hydroxylated α-Al<sub>2</sub>O<sub>3</sub>(0001) surface bearing 5.1 terminal OH and 5.1 bridging OH per nm², reaction O-H* + MgCp2 → O-Mg(C5H5)* + CpH (first ligand exchange), 1.37 nm² supercell
functional: r2SCAN+rVV10
remark: a ligand has slipped in that state; includes a rearrangement of the surface; other bonds change too
zero-point vibrational energy (ZPVE) correction to the adsorption energy prior to reaction: -0.03 eV

bare Ge(111)-(2×2) surface with adatoms, reaction Sb(CH3)3(g) → Sb(CH3)2* + CH3* (dissociative adsorption; Sb(CH3)2 goes to the Ge adatom and CH3 to the Ge rest atom) at an adatom and the nearest rest atom (bare Ge and bare Ge), 1.66 nm² surface cell
functional: r2SCAN+rVV10
ZPE contribution to the adsorption energy of the precursor state before reaction: 0.03 eV
ΔZPE of reaction (separated reactants → product): 0.03 eV

hydroxylated monoclinic HfO2(-111), with 2.3 terminal OH and 2.3 bridging OH per nm², reaction O-H* + Ni(iPr-amd)2 → O-Ni(iPr-amd)* + HiPr-amd (first ligand exchange; iPr-amd = N,N'-diisopropylacetamidinato), 1.31 nm² cell
functional: r2SCAN+rVV10
remark: crowded by its periodic images
ZPE contribution to the adsorption energy of the precursor state before reaction: 0.02 eV

clean cation-polar (A) InP(111)-2×2 surface, reaction In(CH3)3(g) → In(CH3)2* + CH3* (dissociative adsorption; In(CH3)2 goes to the P atom and CH3 to the In atom) at two bonded surface atoms (bare In and bare P), 1.80 nm² surface cell
functional: r2SCAN+rVV10
ZPE contribution to the adsorption energy of the precursor state before reaction: 0.02 eV
ΔZPE of reaction (separated reactants → product): 0.05 eV

Si(100)-(2×1) passivated with one Br per dimer atom (two per dimer), etch step (*Si)2(*SiBr)SiBr + F(g) → (*Si)2SiBrF + *SiBr• (F• breaking the Si-Si dimer bond), 1.18 nm² surface cell
functional: r2SCAN+rVV10
zero-point energy contribution to the adsorption energy prior to reaction: 0.02 eV

bare MgO(100) surface, ligand transfer O* + PCl3 → O-PCl2* + Cl*, which hands Cl to a top Mg atom (originally bonded to 5 O), 1.41 nm² surface cell
functional: r2SCAN+rVV10
zero-point energy contribution to the adsorption energy prior to reaction: 0.02 eV
ΔZPE of reaction (separated reactants → product): 0.04 eV